Crystal; System; Functional; Remark; Ti 2p3/2 core-level shift with respect to the substrate line [eV]
bare anatase TiO2(101); "surface Ti atom (bonded to 5 O, and to F of the adsorbate; 0.9 Å below the adsorbate-free surface's top heavy atom) beside intact adsorbed octafluorocyclobutane, coverage 0.86 per nm²"; PBEsol ΔSCF on r2SCAN+rVV10 geometries; "its lab check passed, but had no case like this; less sure for a transition metal in a compound"; -0.08
bare TiN(100); "surface Ti atom (bonded to 5 N and H; 0.1 Å below the adsorbate-free surface's top heavy atom; one of 2 alike) beside intact adsorbed SiH2, coverage 0.86 per nm²"; RPBE ΔSCF on r2SCAN+rVV10 geometries; its lab check passed, but had no case like this; 0.03
clean C54-TiSi₂(001); Ti atom (bonded to 4 Br, and to 2 Si and 2 Ti of the surface) of intact adsorbed TiBr4, surface concentration Γ = 0.64 nm⁻²; PBEsol ΔSCF on r2SCAN+rVV10 geometries; "its lab check passed, but had no case like this; the thin slab distorts; the surface is metastable, as it has a lower form; partly dissociated, with a bond stretched by over 18%; less sure for a transition metal in a compound"; 0.95